Simulation summary

| formula | case | method | ¹⁷O Fermi contact term [MHz] | ¹⁷O axial hyperfine parameter b with A∥ = a + 2b [MHz] | e²qQ/h for ¹⁷O [MHz] | ∫(ρ↑ − ρ↓) dV over the atom's Voronoi cell [electrons] |
|---|---|---|---|---|---|---|
| monoclinic gallium oxide | pair made of a missing gallium atom and a hydrogen interstitial defect, charge -1, spin 1/2, on the Ga site with 4 O at a mean 1.84 Å, about Cs symmetry, nucleus: O with 2 Ga at 1.98 Å, with the most spin | PBEsol on HSE06 geometries | -26.6 | -110 | -10.9 | 0.760 |